compound & symmetry & system & functional & calculated band gap [eV] \\
\hline
Cu1 La4 Zn1 & P4/mmm, #123 & (110)-oriented surface, 10.5 Å film & WC & 0.00 \\
Hg1 P2 & P63/mmc, #194 & - & r2SCAN & 0.33 \\
As2 La1 Mg2 & - & (10-11) film, about 10 Å thick (on the ordered crystal's own axes), with P for the outermost As & HSE06 & 0.00 \\
Cl6 La1 Na3 & R-3, #148 & (11-20)-oriented surface, 10.5 Å film & HSE12s & 5.77 \\
Cr1 Mo1 Ru6 & P-6m2, #187 & - & HSE06 & 0.00 \\
Rh5NiAl6 & Immm & - & HSE06 & 0.00 \\
Zr3Co2Au & P4/mmm & - & LDA & 0.00 \\
Sc4InGeC2 & P-6m2 & (11-20) surface, 4.9 Å film & HSE12+SOC & 0.00 \\
Al5 Co2 Ti4 & P2/m, #10 & - & HSE06 & 0.00 \\
Cs2SrSn2Se4 & C2/m & - & rMGGAC & 1.15 \\
Rb2AgNbSe4 & Fddd & - & HSE06 & 2.63 \\
Co3 Rh3 Ru2 & P2/m, #10 & - & PBEsol & 0.00 \\
In4P3Sb & - & (11-20) film, about 11 Å thick ({110} on the underlying cubic axes), with As for the outermost Sb & HSE12s & 1.25 \\
As2 B1 Ga2 Sb1 & Imm2, #44 & (100)-oriented surface, 9.7 Å film & HSEsol+SOC & 1.30 \\
La2Pd6Al & R-3m & (0001) surface, 11.6 Å film & vdW-DF-C09 & 0.00 \\
Cu3 La1 Pt1 Y3 & Pmm2, #25 & - & PBEsol & 0.00 \\
Pt1 S1 Se1 & R-3m, #166 & sheet, 2 layers & HSE06+D3 & 1.89 \\
CdPb3Ta4O14 & R-3m & - & r2SCAN & 2.26 \\
Hf3 N4 Sc1 & Pm-3m, #221 & - & HSE06 & 0.00 \\
Ca6IrAg5 & Cmmm & - & HSEsol & 0.00 \\
InGa3 & I4/mmm & (100) surface, 8.1 Å film & HISS & 0.00 \\
Fe1 Ti4 & I4/m, #87 & (110)-oriented surface, 15.0 Å film & LDA & 0.00 \\
Li5NBr2 & Immm & (010) surface, 9.0 Å film & HSE06 & 1.89 \\
Ag2CdSiSSe3 & Cm & (010) surface, 8.2 Å film & HSE06 & 2.12 \\